| compound | symmetry | system | theory | remark | result |
|---|---|---|---|---|---|
| Hg2 Pb1 Te4 Zn1 | P-4m2, tetragonal | - | HSE06 | - | energy of formation -0.32 eV per atom |
| As1 P7 S12 | P1, triclinic | - | HISS+SOC | doubtful: it includes the strain energy of another functional's geometry | energy of mixing from As2S3 and P2S3 in the P21/c structure -1.100 meV/atom |
| Fr2 I5 Nb1 Se1 | I4mm, tetragonal | - | r2SCAN | - | highest zone-centre vibration of the computed cell 343.6 cm⁻¹ |
| Zn1 Zr3 | Pmmn, orthorhombic | same cell size and shape as MgZr3 | LDA | - | calculated band gap 0.00 eV |
| Cu2 Y1 Zn3 | P6/mmm, hexagonal | - | r2SCAN | - | resistivity times mean free path, ρλ (along c) 9.043 10⁻¹⁶ Ω m² |
| Pb5SnTe6 | C2/m | - | GFN1-xTB (tight binding) | - | volume 29.2 Å³ per atom |
| Ti3CoRh2 | P4/mmm | - | rev-vdW-DF2+SOC | - | density of states within about 0.2 eV of the Fermi level 1.211 states/eV per atom; largest spin moment on one atom 0.722 μB; largest orbital moment on one atom, in size 0.034 μB |
| Ca1 La1 Se1 Te1 | R3m, rhombohedral | - | r2SCAN | - | volume 30.1 Å³ per atom |
| antiperovskite ZnCo3N | - | - | PBEsol | doubtful: the cell and its end members may not have kept one structure | energy of mixing from Co4N and Zn4N in the Pm-3m structure -290.9 meV/atom |
| BaRuGa3 | I4mm | - | LAK | - | density of states within about 0.2 eV of the Fermi level 0.351 states/eV per atom |
| Ac1 Ag2 B1 S1 Se3 | P1, triclinic | - | DD-PBE0 | - | calculated band gap 1.00 eV |
| Al1 B3 N3 P1 | R3m, rhombohedral | - | r2SCAN | - | volume 8.5 Å³ per atom |
| Co3 Rh2 Ta3 | Amm2, orthorhombic | - | PBEsol | - | calculated band gap 0.00 eV |
| Ge1 O8 Sn3 | Pmmm, orthorhombic | - | LMBJ | - | calculated band gap 2.91 eV |
| Ga3 Ge4 In1 O14 | R-3m, rhombohedral | - | PBEsol | doubtful | mean electronic relative permittivity 4.978; long-wavelength refractive index (mean over directions) 2.231 |
| Sc4CS2 | Cmmm | - | HSE06 | - | volume 18.2 Å³ per atom |